First-principles data

Cd1 In2 La1 Zn1 in #119 by PBEsol+D3(BJ) -> volume 23 Å³/atom
As1 Ga5 P1 Sb3 in #160 by r2SCAN (remark: doubtful: two programs disagree under PBEsol) -> lattice constant c 51.25 Å
STO in #11, uniaxial strain ε = -3% along [001] by HSE06 -> computed band gap 5.8 eV; vs measured: SrTiO3 (perovskite): band gap 3.2 eV (n-type anode, band-gap light photon energy)
Ge2 Pt2 S1 Te1 in #4 by HSE06 -> volume 19 Å³/atom
α-vanadium(V) oxide in #59, +0.5% biaxial strain parallel to (001) by MACE-MPA-0 (machine-learned potential) (remark: doubtful: it relaxed to a cell whose proportions differ from the given one's by over 8%) -> energy relative to the unstrained cell 0.487 meV/atom, mean in-plane stress, positive in tension 1.091 GPa
Hg2 Se1 Te1 in #156, under 0.5 GPa by PET-MAD-S 1.6 (machine-learned potential) (remark: without LO-TO splitting) -> highest zone-center phonon frequency 174 cm-1
Cs2AgBiCl6 double perovskite in Fm-3m by mBJ -> hole mass (harmonic mean over directions) 0.503 m_e
SrCd2Sn2 in I4/mmm, on the lattice of SrCd2Ge2 by PBEsol -> computed band gap 0.0 eV
As4 Be2 Ge1 Si1 in #82 by SevenNet-l3i5 (machine-learned potential) -> formation energy -0.2 eV/atom
Cd1 In1 O4 Sc1 in #160 by PBEsol -> elastic constant C13 97.05 GPa, elastic constant C33 237.0 GPa, elastic constant C44 25.16 GPa, Poisson's ratio (Hill average) 0.388, longitudinal speed of sound in a polycrystal 5.766 km/s, transverse speed of sound in a polycrystal 2.465 km/s
SnTe2 in Pnnm by HSE06 -> computed band gap 0.0 eV
KTaO3 in Pm-3m, -2.4% uniaxial strain along [001] by HSE06 -> computed band gap 3.5 eV; vs measured: KTaO3 (Pm-3m): band gap 3.6 eV (n-type)
barium hexafluoroplumbate in #148, +4.5% [1-100]/[0001] shear strain by r2SCAN -> computed smallest direct gap 4.073 eV
Au1 Ba2 Cu2 in #166 by r2SCAN+SOC -> volume 33 Å³/atom
Sn8PbSi in I-4, on the lattice of Sn8GeSi by r2SCAN (remark: without LO-TO splitting) -> highest zone-center phonon frequency 339 cm-1
Co2 Ni1 Ti1 in #123 by LDA -> net magnetic moment 0.4 μB/atom
Ba1 Ge2 Sc1 Zn2 in #164 by PBEsol -> lowest optical phonon at the zone centre (negative if imaginary) 82.81 cm⁻¹, resistivity from phonons at 300 K (in the basal plane) 29.18 μΩ cm, resistivity from phonons at 300 K (along c) 112.0 μΩ cm, electron-phonon coupling constant λ 0.386, electrons' mean free path at 300 K 5.258 nm
arsenic selenide in #12, uniaxial strain ε = -1.5% along [100] by LDA -> computed band gap 0.5 eV; vs measured: unstrained As2Se3 (amorphous): optical gap 1.7 eV (optical absorption edge)
BaAs3 in C2/m by HISS+SOC (remark: doubtful) -> computed band gap 0.4 eV
copper(II) oxide in #131, +4.5% biaxial strain parallel to (100) by PBEsol -> lowest optical phonon at the zone centre (negative if imaginary) 167.6 cm⁻¹
Br2 Cl1 I3 Rb2 Zr1 in #8 by r2SCAN+rVV10 (remark: doubtful: it includes the strain energy of another functional's geometry) -> formation energy -1.9 eV/atom
BaEuRu2Ir2Ge4 in C222 by HISS -> net magnetic moment 0.7 μB/atom
B1 In1 N1 P1 in #160 by WC -> volume 14 Å³/atom
F1 H1 La2 Se1 Te1 in #44 by PBEsol -> mean electron effective mass 0.30 m_e